Computed values

Formula; System; Method; Remark; Result
clean Cu(111); "reaction [C6H6N]* + NiCp2 → C5H5* + [C6H6N]Ni(C5H5) (NiCp2 = bis(cyclopentadienyl)nickel) at a full inhibitor layer of aniline (bound by aniline → C6H6N* + ½ H2; 5.4 per nm²), lateral cell area 1.48 nm², under 10 Pa of gas"; transition-state theory on optB88-vdW//r2SCAN+rVV10; "not checked against measurements; a surface atom is drawn up, over an unknown barrier; from a constrained structure, not a true saddle; the final products' energy is unknown; with estimated vibrations"; "log10 of the net rate per site in s⁻¹, ignoring competing reactions (150 °C) -25.8; log10 of the net rate per site in s⁻¹, ignoring competing reactions (250 °C) -20.8; log10 of the net rate per site in s⁻¹, ignoring competing reactions (350 °C) -17.4"
bare Mo(110); "reaction [O]* + MoOF4 → F* + [O]MoOF3* at a full inhibitor layer of acetic acid (bound by AcOH → C2H3O* + O* + ½ H2; 3.9 per nm²), 1.54 nm² cell, gas at 10 Pa"; transition-state theory on r2SCAN+rVV10; "not checked against measurements; the product can fall back, so it assumes a further step that takes 1 s; what leaves is a radical; with estimated vibrations"; "log10 of the net rate per site in s⁻¹, ignoring competing reactions (250 °C) 4.2; log10 of the net rate per site in s⁻¹, ignoring competing reactions (400 °C) 2.9; log10 of the net rate per site in s⁻¹, ignoring competing reactions (550 °C) 0.0"
bare TiN(100); "W(CO)6 adsorbed on a full inhibitor layer of aniline (bound by aniline → C6H6N* + ½ H2; 4.5 per nm²), 1.78 nm² cell"; optB88-vdW//r2SCAN+rVV10; "not checked against measurements; its electronic state is in doubt"; molecular adsorption energy (negative if bound) -0.42 eV
clean Ru(0001); "reaction C6H18NSi2* → CH2* + C5H16NSi2* at a full inhibitor layer of hexamethyldisilazane (bound by SiMe3(NHSiMe3) → Si2C6H18N* + ½ H2; 1.9 per nm²), 1.57 nm² surface unit cell"; transition-state theory on r2SCAN+rVV10; "this method missed its lab check on layers' densities and losses; faster ways of decomposing weren't searched; the product can fall back, so it assumes a further step that takes 1 s; the products may lie far above their lowest places; with estimated vibrations"; "log10 of the net rate per site in s⁻¹, ignoring competing reactions (150 °C) 5.3; log10 of the net rate per site in s⁻¹, ignoring competing reactions (250 °C) 4.1; log10 of the net rate per site in s⁻¹, ignoring competing reactions (350 °C) 3.4; log10 of the net rate per site in s⁻¹, ignoring competing reactions (450 °C) 2.8"
amorphous SiO2 with 4.1 OH/nm²; "reaction O-H* + Ru(EtCp)2 → O-Ru(EtCp)* + EtCpH (Ru(EtCp)2 = bis(ethylcyclopentadienyl)ruthenium) at a full inhibitor layer of (dimethylamino)dimethyl(3,3,3-trifluoropropyl)silane (bound by SiMe2(C2H4CF3)(NMe2) + H* → SiC5H10F3* + C2H7N; 2.1 per nm²), lateral cell area 1.45 nm², under 10 Pa of gas"; transition-state theory on HSE06-D3(BJ)//r2SCAN+rVV10; "not checked against measurements; an unconfirmed saddle; one patch of a glass that a learned potential made; the separated products may be too high; the slab has a lower form; with estimated vibrations"; "log10 of the net rate per site in s⁻¹, ignoring competing reactions (150 °C) -33.3; log10 of the net rate per site in s⁻¹, ignoring competing reactions (250 °C) -27.6; log10 of the net rate per site in s⁻¹, ignoring competing reactions (350 °C) -23.7"
Cu2O(100) with 5.6 bridging OH per nm² (a model of copper's native oxide), carrying the product of O-H* + CoCp2 → O-Co(C5H5)* + CpH; reaction Co(C5H5)* + H2 → CoH(C5H5)* + H* (with that H on an atom that held the fragment), lateral cell area 1.43 nm², under 10 Pa of gas; transition-state theory on rev-vdW-DF2//r2SCAN+rVV10; "not checked against measurements; a bond of the adsorbed molecule is much longer than in the gas; a spin crossing wasn't calculated; the precursor's own reaction is doubtful"; "Arrhenius activation energy of the reaction from the adsorbed state (250 °C) 0.68 eV; log10 of the rate constant of the reaction from the adsorbed state in s⁻¹ (250 °C) 6.5; log10 of the forward rate per site in s⁻¹, ignoring the reverse reaction (250 °C) -1.8"
amorphous HfO2 with 6.7 OH per nm²; "reaction [C7H5O2]* + HfCl4 → Cl* + [C7H5O2]HfCl3* at a full inhibitor layer of benzoic acid (bound by PhCOOH + OH* → C7H5O2* + H2O; 5.0 per nm²), less one molecule per cell,, 1.19 nm² cell"; ωB97M-V//r2SCAN+rVV10; "not checked against measurements; an unconfirmed saddle; one patch of a glass that a learned potential made"; "transition-state energy (relative to the separated reactants) -0.33 eV; activation barrier (from the adsorbed state) 0.32 eV"
bare TiSi2 (C54) (001); reaction Ru(EtCp)(dmpd) → Ru(EtCp)* + dmpd* (Ru(EtCp)(dmpd) = (2,4-dimethylpentadienyl)(ethylcyclopentadienyl)ruthenium), 1.57 nm² surface unit cell; RPBE//r2SCAN+rVV10; "r2SCAN+rVV10 missed its lab check on barriers; a higher saddle may lie on the way; the adsorbed molecule has a nearly broken bond; the saddle may be that of another motion; the slab has a lower form"; activation barrier (from the adsorbed state) 0.38 eV
bare W(110); "reaction MoOCl4 → MoOCl3* + Cl* at a full inhibitor layer of aniline (bound by aniline → C6H6N* + ½ H2; 2.7 per nm²), less one molecule per cell,, 1.48 nm² cell"; optB88-vdW//r2SCAN+rVV10; "not checked against measurements; from a constrained structure, not a true saddle"; "transition-state energy (relative to the separated reactants) -5.02 eV; activation barrier (from the adsorbed state) 0.49 eV"
amorphous Al2O3 with 7.2 OH/nm²; reaction O-H* + SiHCl3 → O-SiHCl2* + HCl, lateral cell area 1.11 nm², under 10 Pa of gas; transition-state theory on rev-vdW-DF2//r2SCAN+rVV10; "this method missed its lab check on sticking probabilities; a lower path may exist; an adduct forms first, over the path's highest saddle; includes a surface proton's move; one patch of a glass that a learned potential made; other bonds change too; the slab has a lower form"; "log10 of the net rate per site in s⁻¹, ignoring competing reactions (150 °C) 2.4; log10 of the net rate per site in s⁻¹, ignoring competing reactions (250 °C) 1.9; log10 of the net rate per site in s⁻¹, ignoring competing reactions (350 °C) 1.6; log10 of the net rate per site in s⁻¹, ignoring competing reactions (450 °C) 1.4"
Si0.5Ge0.5(100), with OH on each dimer's Si and H on its Ge, on alternate sides of the row versus methylated amorphous SiO2 (a model of SiOCH), with 2.8 Si-CH3 and 1.4 OH per nm²; initial uptake of bis(ethylcyclopentadienyl)ruthenium with no inhibitor, at 10 Pa precursor; transition-state theory on HSE06-D3(BJ)//r2SCAN+rVV10 (no better than guessing on published processes); "r2SCAN+rVV10 missed its lab check on sticking probabilities; first steps on ideal surfaces, not a film's selectivity; one patch of a glass that a learned potential made; the slab may have a lower form; this approach missed its lab check on selectivity; uptake on SiOCH may be too high; uptake on hydroxylated SiGe may be too high"; "log10 of the uptake rate on hydroxylated SiGe over that on SiOCH (250 °C) 1.4; log10 of the uptake rate on hydroxylated SiGe over that on SiOCH (350 °C) 0.5"
2×1 reconstruction of Si(100) with one NH2 and one H coadsorbed on each dimer and NH2 at the same end of every dimer in a row; reaction N-H* + Hf(MeCp)2Me(OMe) → N-Hf(MeCp)2(OMe)* + CH4 (Hf(MeCp)2Me(OMe) = methoxo(methyl)bis(methylcyclopentadienyl)hafnium), lateral cell area 1.18 nm², under 10 Pa of gas; transition-state theory on optB88-vdW//r2SCAN+rVV10; "r2SCAN+rVV10 missed its lab check on sticking probabilities; crowded by its periodic images"; "log10 of the net rate per site in s⁻¹, ignoring competing reactions (150 °C) -5.2; log10 of the net rate per site in s⁻¹, ignoring competing reactions (250 °C) -5.0; log10 of the net rate per site in s⁻¹, ignoring competing reactions (350 °C) -4.9; log10 of the net rate per site in s⁻¹, ignoring competing reactions (450 °C) -4.7"
hydroxyl-covered hexagonal La2O3(0001) (OH coverage 10.0 nm⁻²); "reaction [C6H6N]* + MoO2Cl2 → Cl* + [C6H6N]MoO2Cl at a full inhibitor layer of aniline (bound by aniline + OH* → C6H6N* + H2O; 3.3 per nm²), less one molecule per cell,, 1.20 nm² surface unit cell"; r2SCAN+rVV10; "not checked against measurements; from a constrained structure, not a true saddle; the products lie above the transition state; the slab has a lower form; the surface has many forms, and lower ones may exist"; transition-state energy (relative to the separated reactants) -1.37 eV
model of the native oxide film on cobalt, wurtzite CoO(0001) with bridging OH at a surface density of 5.7 nm⁻²; "reaction MoCl5 → MoCl4* + Cl* at a full inhibitor layer of butylphosphonic acid (bound by BuPO3H2 → PC4H10O3* + H*; 2.8 per nm²), lateral cell area 1.40 nm², under 10 Pa of gas"; transition-state theory on r2SCAN+rVV10; "not checked against measurements; from a constrained structure, not a true saddle; with estimated vibrations"; "log10 of the prefactor of the reaction from the adsorbed state in s⁻¹ (400 °C) 13.0; log10 of the rate constant of the reaction from the adsorbed state in s⁻¹ (400 °C) 4.3"
amorphous MoO3 with 4.1 OH per nm² (a model of molybdenum's native oxide); "reaction [C2H5O]* + HfCl4 → Cl* + [C2H5O]HfCl3 at a full inhibitor layer of ethanol (bound by EtOH + OH* → C2H5O* + H2O; 3.4 per nm²), 1.46 nm² cell"; rev-vdW-DF2//r2SCAN+rVV10; "not checked against measurements; one patch of a glass that a learned potential made"; "reaction energy (from the separated reactants to the adsorbed products) -0.74 eV; reaction energy (from the separated reactants to the separated products) 0.05 eV"
a-WO3 with 4.1 OH/nm² (W native oxide model); "reaction [C2H5O]* + MoCl5 → Cl* + [C2H5O]MoCl4 at a full inhibitor layer of ethanol (bound by EtOH + OH* → C2H5O* + H2O; 3.4 per nm²), less one molecule per cell,, 1.46 nm² surface unit cell"; r2SCAN+rVV10; "not checked against measurements; a higher saddle may lie on the way; a lower path may exist; an unconfirmed saddle; one patch of a glass that a learned potential made"; "transition-state energy (relative to the separated reactants) 0.83 eV; activation barrier (from the adsorbed state) 1.89 eV"
clean Co(0001); "reaction CoCp2 → Co(C5H5)* + C5H5* (CoCp2 = bis(cyclopentadienyl)cobalt) at a full inhibitor layer of aniline (bound by aniline → C6H6N* + ½ H2; 2.0 per nm²), less one molecule per cell,, 1.47 nm² surface unit cell"; r2SCAN+rVV10; "not checked against measurements; from a constrained structure, not a true saddle; the top may be a constrained point on the way into the layer"; "transition-state energy (relative to the separated reactants) -0.38 eV; shift of the transition-state energy by the inhibitor (inhibited less uninhibited surface, each at its best site) 0.80 eV"
β-Si3N4(0001) with 6.0 OH and 6.0 NH per nm², carrying the product of O-H* + Ru(PhEt)(Et-chd) → O-Ru(PhEt)(Et-chd·H)*; reaction Ru(PhEt)(Et-chd·H)* + H2 → Ru(Et-chd·H)(H2)* + PhEt (with further changes of bonds), lateral cell area 1.50 nm², under 10 Pa of gas; transition-state theory on ωB97M-V//r2SCAN+rVV10; "not checked against measurements; a lower path may exist; from a constrained structure, not a true saddle; the ligand could probably leave far faster unaided; the slab has a lower form; with estimated vibrations"; log10 of the rate constant of the reaction from the adsorbed state in s⁻¹ (250 °C) -0.5